Formula, Symmetry, System, Functional, Remark, Result
reaction CH3* + O* → CH2* + OH* on the Ru(10-15) surface, -, -, optB88-vdW//rev-vdW-DF2, the same calculation in rev-vdW-DF2 missed its lab check, activation barrier from the separately adsorbed reactants 1.53 eV
Ni2Si, Pnma, Ni-Si divacancy, r2SCAN meta-GGA, not checked against measurements; a lower path may exist, migration volume (along b) 1.0 Å³; Vineyard attempt frequency (along b) 5.3 THz; magnitude of the saddle's imaginary frequency (along b) 1.9 THz
TiP-type HfP, P63/mmc, -, rev-vdW-DF2, not checked against measurements, energy of formation (from solid Hf and black phosphorus) -1.33 eV/atom
Ir(111) with one fcc-bound O atom per four top-layer Ir atoms (2×2 periodicity), -, "surface O atom (bonded to Ir, and to C of the adsorbate; 0.9 Å above the adsorbate-free surface's top heavy atom) beside reacted HCHO (split into CHO (on Ir and O) and H (on Ir)), 0.98 nm⁻² coverage", PBEsol ΔSCF on r2SCAN+rVV10 geometries, other products may be lower, "core-level O 1s binding energy (from the Fermi level, calibrated to one measured line) 531.50 eV"
OH-terminated amorphous SiO2 (4.1 OH nm⁻²), -, "etch step (*O)2Si(OH)2 + H2O(g) → (*O)Si(OH)3 + *OH (H2O breaking the Si-O back bond, with a neighbouring group of the surface as the proton's relay; once the site has reacted with 1 H2O), Si site, reactant r(Si-O) = 1.62, 1.63, 1.63, 1.64 Å, rupture of the 1.64 Å bond, A_cell = 1.45 nm²", r2SCAN+rVV10, "one patch of a glass that a learned potential made; one site of one small amorphous model; the surface is metastable, as it has a lower form", length of the new Si-O bond in the product 1.62 Å; length of the new O-H bond in the product (shorter of two) 0.97 Å; length of the new O-H bond in the product (longer of two) 0.97 Å
gaseous GaMe2(SiCl3), -, -, PBE0-D3(BJ), -, dipole moment 3.27 D; HOMO energy -7.48 eV; theoretical HOMO-LUMO gap 5.55 eV; zero-point energy 203.0 kJ/mol; standard entropy at 298 K 487 J/(mol K); harmonic wavenumber of the strongest infrared band 555 cm-1
fully OH-covered Si-face 4H-SiC(0001) surface (one OH on each surface Si), -, "band of the Si-O stretch of OH bonded to Si (mixed with the motion of the slab's own bonds; the lower in wavenumber of 2 such; 11 modes per cell), simulation cell of 1.0 nm²", r2SCAN+rVV10, an idealized termination, harmonic wavenumber (intensity-weighted mean) 854 cm-1; harmonic wavenumber with D in place of H 852 cm-1
orthorhombic copper germanium selenide, -, "at the r2SCAN equilibrium geometry, lattice constants ordered a < c < b", r2SCAN meta-GGA, "it has a gap, or nearly one, in some functional, so may be no metal", ballistic conductance per area (across the (111) plane) 0.0793 ×10¹⁵ S/m²